Formula; Space group; Case; Method; Remark; Result
the reaction MoI4* → MoI3* + I* on Mo(110) precovered with 23.2 B per nm²; -; 1.12 nm² cell; harmonic transition-state theory on optB88-vdW//rev-vdW-DF2; "the same calculation in rev-vdW-DF2 missed its lab check on clean surfaces' barriers; the saddle is mainly another motion than the bond's breaking; may be too fast, as any rise to the separated fragments isn't counted"; "log10 of the rate constant of the forward reaction in s⁻¹ at 200 °C 11.2; log10 of the rate constant of the forward reaction in s⁻¹ at 300 °C 11.4; log10 of the rate constant of the forward reaction in s⁻¹ at 400 °C 11.5; log10 of the reactive sticking probability at 300 °C 0.0"
alpha-quartz GeO2; P3121; Si on Ge's site next to Si on Ge's site, charge 0, C1 symmetry, local vibrational mode: the 2nd highest of 16; PBEsol at r2SCAN's lattice; its lab check passed, but had no case like this; wave number within the harmonic approximation 1013 cm-1
substrate-free Hf0.5Zr0.5O2 film 6 cation layers thick, cut parallel to the (001) plane of the monoclinic P21/c crystal; -; 2×1 cell with Hf and Zr in alternating planes, unpassivated surfaces, 2 Y replacing Hf and 1 O vacancy per 53-Å² cell, dopants in cation layer 2 counted from the side with the lower vacuum level before doping; PBEsol on r2SCAN+rVV10 geometries; the same calculation in r2SCAN+rVV10 missed its lab check; segregation energy relative to the middle of the film (negative = favorable) -0.121 eV per Y
fluorinated hexagonal La2O3(0001) with F in a reconstructed form, after substituting 2 F for each of 0.8 O per nm²; -; 1.20 nm² slab cell; r2SCAN+rVV10; from a provisional projection; "mean ICOHP before surface modification of the La–F and La–O backbonds that stay unbroken (surface La that binds 1 of the added F atoms) -3.12 eV; ICOHP averaged over the intact back bonds from surface La carrying 1 added F to its F and O neighbors, after modification -3.14 eV"
monoclinic hafnium(IV) oxide; #14; O monovacancy next to substitutional Ca on the Hf site (VO–CaHf), +1 charge state, spin-1/2, at the O site with 3 Hf neighbors at an average distance of 2.08 Å, near-C1 symmetry; PBEsol on HSE06 geometries; this charge is never the stable one; "total spin population on the Ca atoms 0.00 electrons; total spin population on the Hf atoms -0.03 electrons; total spin population on the O atoms 1.03 electrons"
initially clean Al(111) with 14.5 Cl atoms added per nm²; -; recoil ejection of AlCl from the surface, kick along the outward normal to the group fragment of 1 Al and 1 Cl as a whole with ligands that it shared with its neighbours, which has 8 Al-Al and 1 Cl-Al bonds to the surface and whose Al lies 5.68 Å below the highest atom, 0.83 nm² cell at 0 K, one trajectory after a recoil of 11.31 eV, the departing fragment being the kicked atoms with any ligands that hung on them, less any that have broken away; r2SCAN molecular dynamics; -; "backward pull on the departing fragment at 8.97 fs 2.07 eV/Å; backward pull on the departing fragment at 18.46 fs 4.05 eV/Å; backward pull on the departing fragment at 28.52 fs 6.09 eV/Å; backward pull on the departing fragment at 41.18 fs 5.38 eV/Å; backward pull on the departing fragment at 59.81 fs 1.73 eV/Å; backward pull on the departing fragment at 83.73 fs 1.35 eV/Å"
reaction Ni(CH2CHCH2)(Cp)* + H* → Ni(Cp)* + CH3CHCH2* on Al-terminated Ni2Al3(10-11); -; -; harmonic transition-state theory on RPBE//rev-vdW-DF2; only an estimate, as no saddle converged; "common logarithm of the rate constant of the forward reaction in s⁻¹ per site, at 200 °C and unit coverages 0.8; common logarithm of the rate constant of the forward reaction in s⁻¹ per site, at 300 °C and unit coverages 2.9; common logarithm of the rate constant of the forward reaction in s⁻¹ per site, at 400 °C and unit coverages 4.3; log10(k_rev/s⁻¹) at 300 °C, per site at unit coverages -23.3"
Ge (germanium); -; Sb–vacancy pair (VGe–SbGe), at the measured lattice, charge 0, spin 1/2, about Cs symmetry, nucleus: Ge with 4 Ge at 2.45 to 2.47 Å, 2.47 Å from the atom with the most spin; PBEsol on HSE06 geometries; another electronic state than HSE06's; Voronoi spin population of the atom 0.006 electrons
Al-to-Ru ligand transfer on Al/Ru-terminated RuAl(110) (Al(CH3CH(CH2)CH3)3Cl* + RuCl3* → Al(CH3CH(CH2)CH3)2Cl* + Ru(CH3CH(CH2)CH3)Cl3*); -; -; rev-vdW-DF2; -; "transition-state Al–C bond length for the bond being broken 2.25 Å; C-Ru bond length in the transition state (forming bond) 2.63 Å; TS imaginary mode frequency with a frozen slab (absolute value) 192 cm-1; total net Bader charge of the adsorbed species in the TS geometry -1.71 e; zero-point energy correction to the forward activation energy 0.03 eV"
the reaction CHC(O)CC(O)O* → CC(O)CC(O)O* + H* on Ir(100); -; -; harmonic transition-state theory on rev-vdW-DF2; this method missed its lab check on barriers; "log10 of the rate constant of the forward reaction in s⁻¹ at 200 °C 4.2; log10 of the rate constant of the forward reaction in s⁻¹ at 300 °C 5.8; log10 of the rate constant of the forward reaction in s⁻¹ at 400 °C 6.9; log10(k_rev/s⁻¹) at 300 °C, per site at unit coverages 6.6"
monoclinic zirconium(IV) oxide; #14; substitutional C on the O site (CO), O site, CN = 4 (Zr), d_avg = 2.21 Å, M = 1 μB (q = +1), 0 μB (q = 0), metastable at q = +1; r2SCAN meta-GGA; "one charge is never the lowest (negative U); such energies were too low in their lab check"; "vertical emission energy for radiative electron capture at charge state +1 0.96 eV; vertical excitation energy from the defect level to the CBM, initial charge state 0 3.16 eV"
α-cristobalite SiO2(101) with 4.9 single silanols per nm²; -; band of the torsion of OH bonded to Si (one mode per cell) at the reacting site before the step O-HfI3* + H2S → O-HfI2(SH)* + HI (earlier: HfI4 binds at O-H and loses I as HI), 1.6 nm² cell; DFT (PBEsol); "not checked against measurements; rough, from few k-points"; integrated IR absorption intensity per cell, summed over both in-plane polarisations 81 km/mol
GaN (gallium mononitride); -; substitutional In on the Ga site next to substitutional Cd on the Ga site (InGa–CdGa), charge +1, spin 1, about C1 symmetry, nucleus: Ga with 4 N at 1.93 to 1.94 Å, 3.89 Å from the atom with the most spin; PBEsol on HSE06 geometries; the sign means little, as η is near 1; ⁶⁹Ga quadrupolar coupling constant CQ 4.80 MHz
pristine (0001) facet of Co; -; ordered monolayer of the thiol C12H10S (R-SH → RS* + ½ H2, R = biphenyl-4-yl), 4.76 molecules/nm², 2 per cell; optB88-vdW on rev-vdW-DF2 geometries; "not checked against measurements; noisy by about 0.05 eV"; work function of the bare surface 5.23 eV
non-crystalline Si2N2O carrying NH2 (1.7 per nm²), OH (3.4 per nm²) and NH (3.4 per nm²); -; recoil ejection of H from the surface, T = 0 K, cell area A = 1.18 nm², outward recoil ⊥ surface, H bound to 1 surface O, height −1.06 Å relative to the topmost atom; PBEsol on r2SCAN geometries; "not checked against measurements; a learned potential made the glass"; energy cost of removing a neutral hydrogen atom with all atomic positions fixed 5.37 eV
antipolar orthorhombic (Pbca) HfO2 with La on 6.25% of the cation sites, compensating vacancies on 1.56% of the O sites and uncompensated vacancies on 1.56% of the O sites; -; stress-free, one quasi-random Hf30La2O62 cell; r2SCAN+rVV10; -; volume/cation 33.43 Å3
polar orthorhombic (Pca21) ZrO2 with Y on 6.25% of the cation sites and W on 3.12% of the cation sites; -; stress-free, one quasi-random Zr29Y2WO64 cell, single domain, axis 1 the long one and 3 along the polarization as counted from fluorite; r2SCAN meta-GGA; not checked against measurements; "elastic stiffness C44 83 GPa; elastic stiffness C55 77 GPa; elastic stiffness C66 114 GPa"
polar orthorhombic (Pca21) ZrO2 with Sc on 6.25% of the cation sites and H on 3.12% of the anion sites; -; stress-free, one quasi-random Zr30Sc2O62H2 cell, lowest unconstrained path found for polarization reversal in 32 formula units; DFT-LDA; "not checked against measurements; its saddle is one of uniform reversal"; activation barrier for ferroelectric switching 35.1 meV per formula unit
amorphous indium gallium oxide with an atomic In:Ga ratio of 1:1; -; "Ga atom (bonded to 5 O; to 4 O without the defect; 3.74 Å from the defect) at interstitial H (charge -1; as a hydroxyl; nearest metals In at 2.5 Å, In at 2.5 Å, In at 2.6 Å, In at 2.8 Å and Ga at 3.0 Å)"; r2SCAN meta-GGA; "not checked against measurements; a learned potential made the glass; metals trap two of the electrons, and in HSE06 such forms are almost never as stable as charge +1; includes a lasting rearrangement of the glass; without the cell's charged background, about 0.2 eV higher per unit of positive charge; with the core hole its sign may differ"; "initial-state Ga 1s core-level binding energy shift relative to the Ga average in the defect-free film -0.02 eV; initial-state ΔBE(Ga 1s) vs. the same atom without the defect -0.33 eV"
C-type yttrium sesquioxide; -; substitutional Zr on the Y site next to substitutional Ca on the Y site (ZrY–CaY), charge state +1, total spin 1/2, Y sites with CN = 6 (avg. Y–O 2.28 Å) and CN = 6 (avg. 2.28 Å), point group ≈ C1; HSE06 hybrid DFT; -; "total spin population on the Ca atoms 0.00 electrons; total spin population on the O atoms 1.02 electrons; total spin population on the Y atoms -0.02 electrons; total spin population on the Zr atoms 0.00 electrons"
amorphous InGaZnO4 with 6.9 OH/nm²; -; band of the twist of SiH2 bonded to two O (one mode per cell) at the reacting site after the step O-SiH2(NHtBu)* + H2O → O-SiH2(OH)* + tBuNH2 (earlier: SiH2(NHtBu)2 binds at O-H and loses NHtBu as tBuNH2), 1.2 nm² per periodic cell; rev-vdW-DF2; "not checked against measurements; one small patch, and a learned potential made the glass; the product may have lower forms"; surface-normal component of the infrared intensity per cell 0.3 km/mol
amorphous gallium zinc oxide with an atomic Ga:Zn ratio of 5:1; -; "O atom (bonded to 3 Ga; 3.78 Å from the defect) at an O vacancy (charge +2; the missing O was bonded to 2 Ga and 1 Zn; nearest metals Ga at 2.0 Å, Ga at 2.1 Å, Zn at 2.5 Å, Ga at 3.6 Å and Zn at 3.7 Å)"; HSE06 on r2SCAN geometries; "such values missed their lab check; a learned potential made the glass"; ¹⁷O C_Q 6.10 MHz
Ag (metallic silver); #225; substitutional Co (CoAg); r2SCAN meta-GGA; not checked against measurements; solution energy of Co relative to bulk Co 1.02 eV
amorphous InGaZnO_x (In/Ga/Zn molar ratio 3/2/1); -; "O atom (bonded to 2 In and 2 Ga; 3.22 Å from the defect) at interstitial H (charge -1; as H on metal; nearest metals Zn at 1.7 Å, Zn at 1.8 Å, Ga at 3.1 Å, Zn at 3.1 Å and Ga at 3.2 Å)"; LAK on r2SCAN geometries; "such values missed their lab check; a learned potential made the glass; usually not the lowest form at this charge"; ¹⁷O C_Q 2.87 MHz